We ran r²SCAN on Ni2CuZn8 in C2/m and found that its nearest neighbours (Ni–Zn) is 2.48 Å and its nearest neighbours (Cu–Zn) is 2.59 Å.